Calculated properties

compound; space group; method; remark; total magnetic moment per atom [μ_B/atom]
Li₂CdSnS₄; No. 31; r²SCAN+rVV10; -; 0.00
Zr₂Al₃; No. 43; r²SCAN+rVV10; -; 0.00
Rh8Zn5B4; Cmmm; r²SCAN; -; 0.00
Y₃Si₅ON₉; No. 57; r²SCAN; -; 0.00
ZrHg; P4/mmm; r²SCAN; the magnetic order is undecided; 0.00
Ho₂Ir₃Ga₉; No. 63; r²SCAN; 4f moments left out; 0.00
Fe₁₁Ti₅O₂₄; No. 1; r²SCAN+U; -; 0.50
Co₅Al₃; No. 65; r²SCAN; -; 0.75
HoRh₃B₂; No. 191; r²SCAN; 4f moments left out; 0.00
Nb3Cr3N; Fd-3m; GGA-PBEsol; -; 0.00
Sr₂Pt₂Cu; No. 71; r²SCAN; -; 0.00
Ti₃AsN; No. 63; r²SCAN; -; 0.00
PdPt₈; No. 139; r²SCAN; the magnetic order is undecided; 0.32
Fe₂Co₁₃; No. 2; r²SCAN+rVV10; -; 1.95
Bi₃InS₆; No. 160; r²SCAN+rVV10; -; 0.00
HfFeAl; No. 38; r²SCAN; the magnetic order is undecided; 0.00
MgAl2GeN4; Pmn21; r²SCAN+rVV10; -; 0.00
ordered K₀.₆₂₅Na₀.₃₇₅Ta₀.₃₇₅Nb₀.₆₂₅O₃; No. 1; r²SCAN; -; 0.00
ordered AgIn₀.₀₆₂₅Ga₀.₄₃₇₅Al₀.₅S₂; No. 82; r²SCANh; -; 0.00
In5Bi; R32; GGA-PBEsol; -; 0.00
La2MgNi9; R3m; r²SCAN; the magnetic order is undecided; 0.17
TiSn2O4; P42/mbc; r²SCAN+rVV10; -; 0.00
Sc₂Ir₅GaB₂; No. 127; r²SCAN; -; 0.00
Th₂Ir₂Si; No. 15; r²SCAN; -; 0.00
ZrRh3B; Pm-3m; r²SCAN; -; 0.00
LiAg23S8F8; P1; r²SCAN; -; 0.00
Y₄GaN₃; No. 194; r²SCAN+rVV10; -; 0.00
Al2GeO5; Pnnm; r²SCAN; -; 0.00
BeInAlTe4; I-4; r²SCAN+rVV10; -; 0.00
chalcopyrite CuAlTe₂; -; HSE06+D3; -; 0.00
TiV₂C₂; No. 71; GGA-PBEsol; -; 0.00
In₃VO₆; No. 206; r²SCAN; -; 0.00